Calculations on Mo3Se2Te4 in No. 156 with DFT-LDA yield an energy of formation of -0.40 eV/atom.